According to PBEsol ΔSCF on r²SCAN+rVV10 geometries, a C atom (bonded to 3 H and C; one of 4 alike) of intact adsorbed Hf(NEtMe)4 on (-111)-oriented monoclinic ZrO2 after surface hydroxylation (4.5 × 10¹⁴ OH/cm² in bridging sites) (at a coverage of 0.75/nm²) (remark: its lab check passed, but had no case like this; at best metastable, as a reacted form is lower; a bond of the surface opens) has a C 1s binding energy (referenced to the vacuum level of the adsorbate-free surface, calibrated to one measured line) of 289.42 eV.

According to PBEsol ΔSCF on r²SCAN+rVV10 geometries, a C atom (in CH3O3S; bonded to 3 H and S) of the adsorbed product of the step OH* + MeSO3H → O3SMe* + H2O on hydroxylated β-Ga2O3(010), with 5.8 terminal OH and 5.8 bridging OH per nm² (coverage 0.73 per nm²) (remark: its lab check passed, but had no case like this; the product may have lower forms) has a C 1s binding energy (referenced to the vacuum level of the adsorbate-free surface, calibrated to one measured line) of 290.60 eV.

At the PBEsol ΔSCF on r²SCAN+rVV10 geometries level, a C atom (bonded to H and 2 C) of intact adsorbed Pt(MeCp)Me3 on bare Ru(0001) (coverage 0.99 per nm²) (remark: its lab check passed, but had no case like this; partly dissociated, with a bond stretched by over 18%; at best metastable, as a reacted form is lower) shows a C 1s core-level binding energy relative to E_F (calibrated against one experimental peak) of 283.64 eV.

According to PBEsol ΔSCF on r²SCAN+rVV10 geometries, a C atom (in C12H21O2Ti; bonded to 3 H and C; one of 5 alike) of the adsorbed product of the step O-H* + Ti(C5Me5)(OMe)3 → O-Ti(C5Me5)(OMe)2* + MeOH on (001)-oriented anatase TiO2 after surface hydroxylation (4.7 × 10¹⁴ terminal OH groups/cm²) (at a coverage of 0.78/nm²) (remark: its lab check passed, but had no case like this; the real surface's full reconstruction is left out; the product may have lower forms) has a C 1s binding energy (referenced to the vacuum level of the adsorbate-free surface, calibrated to one measured line) of 290.45 eV.

At the PBEsol ΔSCF on r²SCAN+rVV10 geometries level, a C atom (in CH3Al; bonded to 3 H and Al) of the adsorbed product of the step AlMe2* → AlMe* + Me* (earlier: AlMe3 monomer dissociates at its bond to Me) on bare Cu(111) (coverage 1.14 per nm²) (remark: its lab check passed, but had no case like this; the product may have lower forms; the hole is probably overscreened in this small cell) shows a C 1s core-level binding energy relative to E_F (calibrated against one experimental peak) of 283.95 eV.

At the r²SCAN ΔSCF on r²SCAN+rVV10 geometries level, a C atom (in CH3; bonded to 3 H, and to 3 Ta of the surface; one of 2 alike) of reacted InMe3 (split into CH3In (on Ta) and 2 × CH3 (on Ta)) on bare Ta(110) (coverage 0.81 per nm²) (remark: its lab check passed, but had no case like this; other products may be lower) shows a C 1s core-level binding energy relative to E_F (calibrated against one experimental peak) of 284.13 eV.

At the r²SCAN ΔSCF on r²SCAN+rVV10 geometries level, a C atom (bonded to 3 H and Si; C-Si 1.85 Å) of intact adsorbed SiMe2(NMe2)2 on bare bixbyite In2O3(111) (coverage 0.56 per nm²) (remark: its lab check passed, but had no case like this) shows a C 1s binding energy (referenced to the vacuum level of the adsorbate-free surface, calibrated to one measured line) of 289.63 eV.

According to RPBE ΔSCF on r²SCAN+rVV10 geometries, a C atom (bonded to 3 H and O; one of 4 alike) of intact adsorbed Ti(OMe)4 on clean Ir(111) (at a coverage of 0.98/nm²) (remark: its lab check passed, but had no case like this) has a C 1s core-level binding energy relative to E_F (calibrated against one experimental peak) of 285.97 eV.